Simulation summary

* c-[C(CHCH2)CHCHCHCH]* + O* → c-[C(CHCH)CHCHCHCH]* + OH* on Rh(100): rev-vdW-DF2 C-H bond length in the transition state (breaking bond) 1.34 Å, H–O distance in the transition state, forming bond 1.40 Å, abs(ν_imag) at the TS, rigid slab 1383 cm-1, net Bader charge of the adsorbate at the transition state -0.99 e, ZPE difference between transition state and initial state -0.19 eV
* the reaction C2H4* → CH2CH* + H* on Al/Ru-terminated RuAl(110): rev-vdW-DF2 C-H bond length in the transition state (breaking bond) 1.58 Å, abs(ν_imag) at the TS, rigid slab 766 cm-1, net Bader charge of the adsorbate at the transition state -0.60 e, ZPE difference between transition state and initial state -0.13 eV
* reaction TiCpCl3* → Ti(cyclo[CCHCHCHCH])Cl3* + H* on Al-terminated Al3Ti(110) precovered with 2.9 CH3CH(CH2)CH3 per nm², 1.4 nm² cell: rev-vdW-DF2 (remark: the layer rearranges into a higher form than its reference, and a lower one may exist; the search may have missed a lower arrangement of the layer) C-H bond length in the transition state (breaking bond) 1.53 Å, abs(ν_imag) at the TS, rigid slab 980 cm-1, net Bader charge of the adsorbate at the transition state -2.07 e, ZPE difference between transition state and initial state -0.20 eV
* the reaction Ni(dmap)2* → Ni(CH3N(CH3)CH2C(CH3)O)(dmap)* + H* on Ni/Si-terminated NiSi(111) precovered with 3.9 I per nm², 1.54 nm² cell, dmap: 1-dimethylamino-2-propoxide: rev-vdW-DF2 (remark: the saddle has no imaginary mode on a rigid slab) C-H bond length in the transition state (breaking bond) 2.59 Å, net Bader charge of the adsorbate at the transition state -1.71 e, ZPE difference between transition state and initial state -0.24 eV
* surface reaction CH3C(O)2CHC(CH3)O(ads) + O(ads) → CH3C(O)2CHC(CH2)O(ads) + OH(ads) on Ir(100): rev-vdW-DF2 C-H bond length in the transition state (breaking bond) 1.38 Å, H–O distance in the transition state, forming bond 1.23 Å, abs(ν_imag) at the TS, rigid slab 1149 cm-1, net Bader charge of the adsorbate at the transition state -1.76 e, ZPE difference between transition state and initial state -0.13 eV
* reaction Sc(acac)3* → Sc(CH3C(O)CHC(CH2)O)(acac)2* + H* on Al/Sc-terminated Al3Sc(111) precovered with 4.9 CH3 per nm², 2.03 nm² cell, acac: acetylacetonate: rev-vdW-DF2 C-H bond length in the transition state (breaking bond) 1.61 Å, abs(ν_imag) at the TS, rigid slab 1175 cm-1, net Bader charge of the adsorbate at the transition state -3.24 e, ZPE difference between transition state and initial state -0.18 eV
* elementary step CH3CH(CH3)OH* ⟶ CH3CH(CH2)OH* + H* on a Ru(0001) surface precovered with hexafluoroacetylacetonate at 1.3 nm⁻², 1.59 nm² cell, hfac: hexafluoroacetylacetonate: rev-vdW-DF2 C-H bond length in the transition state (breaking bond) 1.56 Å, abs(ν_imag) at the TS, rigid slab 938 cm-1, net Bader charge of the adsorbate at the transition state 0.01 e, ZPE difference between transition state and initial state -0.13 eV
* reaction Co(acac)3* → Co(CH3C(O)CC(CH3)O)(acac)2* + H* on Co/Si-terminated CoSi2(110), acac: acetylacetonate: rev-vdW-DF2 C-H bond length in the transition state (breaking bond) 1.66 Å, abs(ν_imag) at the TS, rigid slab 789 cm-1, net Bader charge of the adsorbate at the transition state -3.09 e, ZPE difference between transition state and initial state -0.15 eV
* cleavage of hydrogen from surface-bound CH3CH, with CH2CH and H both staying adsorbed, on Ni2Al3(10-11) terminated by aluminum: rev-vdW-DF2 C-H bond length in the transition state (breaking bond) 1.77 Å, abs(ν_imag) at the TS, rigid slab 656 cm-1, net Bader charge of the adsorbate at the transition state -1.55 e, ZPE difference between transition state and initial state -0.16 eV
* the reaction MoO2(acac)2* → MoO2(CH3C(O)CC(CH3)O)(acac)* + H* on Mo(110) precovered with 1.1 acac per nm², 1.75 nm² cell, acac: acetylacetonate: rev-vdW-DF2 (remark: the barrier may be far too high, as the path may not begin at the reactant's lowest pose; the search may have missed a lower arrangement of the layer) C-H bond length in the transition state (breaking bond) 1.56 Å, abs(ν_imag) at the TS, rigid slab 1119 cm-1, net Bader charge of the adsorbate at the transition state -2.90 e, ZPE difference between transition state and initial state -0.14 eV